PBE gives AgNiCrF6 in F-43m, #216 a magnetic moment of 0.56 μ_B/atom.
r²SCAN predicts that Ba2CuReO6 in R3m, #160 has a density ρ of 7.51 g cm⁻³, an E_hull (compound itself excluded from the hull) of -9 meV atom⁻¹ and a cohesive energy (E_coh) of 5.51 eV per atom.
r2SCAN+rVV10 gives Si4As2Te3 in P-3, #147 a formation energy per atom of -0.07 eV per atom.
r2SCAN+D4 gives (C4H6O4)(HCl)2 in P-1, #2 a formation energy per atom of -0.70 eV per atom.
r²SCAN predicts that Ba3Co2Si2F4 in I4/mmm, #139 (spin-restricted) has a formation energy per atom of -2.39 eV per atom.
r2SCAN+rVV10 predicts that Na2Fe2Se3S in C2, #5 has a formation energy per atom of -0.77 eV per atom.
r²SCAN predicts that ThIrGe in Pnma, #62 has a mean atomic volume of 20.6 Å^3/atom.
PET-OMAD, Reuss's bound at 300 K (on a structure that the potential relaxed and DFT didn't) predicts that TaSbO4F2 in Ima2, #46 has a Reuss-averaged bulk modulus B_R at 300 K (ML potential) of 77 GPa.
HSE06 gives NaZnBO3 in C2/c a formation energy per atom of -1.99 eV per atom.
r2SCANh gives La4Ti3O9S3 in P4/nmm, #129 a mean atomic volume of 16.0 Å^3/atom.
r2SCAN+rVV10 gives MnHfN2 in P3m1, #156 a formation energy per atom of -1.39 eV per atom.
r²SCAN predicts that NaVF3 in Pnma, #62 has a magnetic moment of 0.00 μ_B/atom.